DFT results

Q: What does r²SCAN give for a Ga atom (neighbours O at 1.87, 1.87, 1.91 and 1.97 Å; nearest metal Ga at 2.69 Å; 4.82 Å from the defect) at an O vacancy holding one H (charge 0; as H on metal; the missing O was bonded to 3 Ga; nearest metals Ga at 1.5 Å, Ga at 2.9 Å, Ga at 3.1 Å, Ga at 3.2 Å and Ga at 3.3 Å) in amorphous ternary oxide containing gallium and zinc in a mole ratio of 5 to 1 (remark: not checked against measurements; a learned potential made the glass; this method's Ga and In couplings were 30 to 70% too small in two measured radicals; the isotropic part lacks core polarization; this form is never the stable one in HSE06)?
A: The ⁶⁹Ga isotropic HFC constant is 641 MHz, the smallest-magnitude principal value of the ⁶⁹Ga hyperfine tensor is 605 MHz, the principal value of A(⁶⁹Ga) with the second-largest magnitude is 612 MHz and the largest-magnitude principal value of the ⁶⁹Ga hyperfine tensor is 707 MHz.